First-principles data

Within AM05, a manganese-for-aluminum substitution (6-fold site) in δ-Ni2Al3 (1/18 substitution) (remark: doubtful: it includes the strain energy of another functional's geometry) is found to have a substitution energy of 1.7 eV.
Within HSE06, a copper-for-magnesium substitution (site 1 of 3) in Sc2Mg3SiO8 (space group Cm) (1/6 substitution) is found to have a calculated widest gap near the Fermi level of 3.579 eV, a calculated gap between filled and empty levels of 3.579 eV, a net spin moment of the cell of 1 μB and a largest spin moment on one atom of 0.767 μB.
Within HSE06, a gold-for-gallium substitution in corundum-type Ga2O3 (x_Au = 6.25%) is found to have a calculated widest gap near the Fermi level of 2.435 eV, a calculated gap between filled and empty levels of 2.435 eV, a net spin moment of the cell of 2 μB and a largest spin moment on one atom of 0.962 μB. As measured, undoped Ga2O3 (α, corundum, R-3c) has a band gap of 5.1 eV.
GeSiCSn (space group Pmm2) was studied in PBEsol, where its volume equals 18 Å³/atom.
Within HSE06, a gold-for-beryllium substitution in ZnBe3Te4 (space group P-43m) (1/12 substitution) (remark: doubtful: it includes the strain energy of another functional's geometry) is found to have a substitution energy of 1.6 eV.
A bismuth-for-tellurium substitution (next to 3 Mo) in Mo3WS2Te6 (space group Imm2) (1/12 substitution) was studied in HSE06, where its calculated widest gap near the Fermi level equals 0.737 eV and its calculated gap between filled and empty levels equals 0.000 eV.
CoKRb2H6 (space group Fm-3m) was studied in r2SCAN, where its energy of formation equals -0.3 eV/atom.
Al2Ga3N2Sb3 (space group Cm) was studied in PBEsol, where its energy of formation equals -0.1 eV/atom.
Al5PSbAs3 (space group Cm) was studied in PBEsol, where its density equals 3.615 g/cm³, its mean distance to the nearest neighbour equals 2.447 Å, its lattice constant a equals 21.10 Å, its lattice constant b equals 4.056 Å, its lattice constant c equals 5.716 Å and its β of the conventional cell equals 105.7 °.
Within r²SCAN+SOC, a cadmium-for-indium substitution in BiInMg2 (space group Pmmn) (1/8 substitution) is found to have a density of states within about 0.4 eV of the Fermi level of 0.429 states/eV per atom.
Within HSE12s, a (0001)-oriented surface of W4Ti3 (space group R-3m) (12.7 Å thick film) is found to have a calculated band gap of 0.0 eV.
A (0001)-oriented surface of Ir3Ti4 (space group P63/m) (11.0 Å thick film) was studied in PBEsol, where its work function equals 4.4 eV.
Within vdW-DF2, a molybdenum-for-hafnium substitution in Nb2HfP (space group Cmcm) (1/6 substitution) is found to have a density of states within about 0.4 eV of the Fermi level of 0.526 states/eV per atom.
Neutral interstitial selenium in Cd7S5Se2 (space group I-4m2) (28-atom simulation cell) was studied in r2SCAN, where its largest shift of a host atom equals 1.221 Å.
AlBN2 (space group R3m) was studied in LDA, where its calculated smallest direct gap equals 3.925 eV.
A (11-20)-oriented surface of ZnCd3S2Te2 (space group P3m1) (4.3 Å thick film) was studied in PBEsol+D3(BJ), where its calculated band gap equals 2.6 eV.
SnZr6Mg (space group P-6m2) was studied in PBEsol, where its energy of formation equals -0.2 eV/atom.
The (100) surface of Mg2LaPt2 (space group I4/mmm) (4.1 Å film) was studied in HSE06 (remark: doubtful), where its density of states within about 0.2 eV of the Fermi level equals 0.429 states/eV per atom.
Si substituting for C (site 2 of 2) in Hf4GaC3 (space group P63/mmc) (1 in 18) was studied in SOGGA, where its density of states within about 0.4 eV of the Fermi level equals 0.221 states/eV per atom.
The (001) surface of Ta2Pd (space group Fmmm) (12.8 Å film) was studied in PBEsol+DMFT, where its largest lasting moment of a d shell in the paramagnet equals 0.028 μB, its largest instantaneous moment of a d shell equals 0.815 μB and its mass enhancement of the quasiparticles equals 1.006.
Within vdW-DF3-opt2, Nb2MgC (space group Cm) is found to have a volume of 16 Å³/atom.
SnCu2Pd2 (space group C2/m) was studied in r2SCAN, where its volume equals 15 Å³/atom.
Within r2SCAN, Zn3Cd2Se5 (space group R3m) is found to have a calculated widest gap near the Fermi level of 1.260 eV and a calculated gap between filled and empty levels of 1.260 eV.
A (10-10)-oriented surface of Co3Ti2Si (space group P63/mmc) (8.3 Å thick film) was studied in HSE06 (remark: doubtful: it includes the strain energy of another functional's geometry), where its surface energy equals 2.8 J/m2.
Within r²SCAN+rVV10, the (101) surface of Ti2TaCo3 (space group P4/mmm) (8.2 Å film) is found to have a work function of 3.9 eV.
HgZn3Cd6Se2Te8 (space group Pm) was studied in PBEsol, where its density equals 6.024 g/cm³, its mean distance to the nearest neighbour equals 2.683 Å, its lattice constant a equals 7.684 Å, its lattice constant b equals 4.448 Å, its lattice constant c equals 18.32 Å and its β of the conventional cell equals 98.01 °.
Within HSE06, CdLiCsSe2 (space group I-4m2) is found to have a mean electron mass of 0.22 m_e.
Within PBEsol, a 2D form of GeO is found to have an electron affinity of 3.0 eV.
Co10RhRuMo2W2 (space group Imm2) was studied in PET-OMat-S (machine-learned potential), where its shear modulus (Hill average) equals 127.1 GPa, its Young's modulus (Hill average) equals 325.2 GPa, its highest zone-centre vibration of the computed cell equals 290.8 cm⁻¹, its energy of mixing from WMoRhCo5 and WMoRuCo5 in the Amm2 structure equals -0.075 meV/atom, its Poisson's ratio (Hill average) equals 0.279 and its longitudinal speed of sound in a polycrystal equals 5.962 km/s.
A (100)-oriented surface of Rh3GeBi2 (space group Cmc21) (17.4 Å thick film) was studied in rev-vdW-DF2, where its density of states within about 0.2 eV of the Fermi level equals 0.632 states/eV per atom.
Within r²SCAN-L, Cr2Al3 (space group P4132) (remark: doubtful: it includes the strain energy of another functional's geometry) is found to have an energy of formation of -0.1 eV/atom. As measured, Cr0.4Al0.6 (alloy) has a formation enthalpy of -3.6 kcal/mol, or -0.156 eV/atom.
A neutral Ga vacancy (site 3 of 4) in In4Ga4P3As5 (space group Pm) (32-atom cell, from the pure elements) was studied in r²SCAN+D3(BJ)-ATM+SOC (remark: doubtful: it includes the strain energy of another functional's geometry), where its defect formation energy equals 4.1 eV.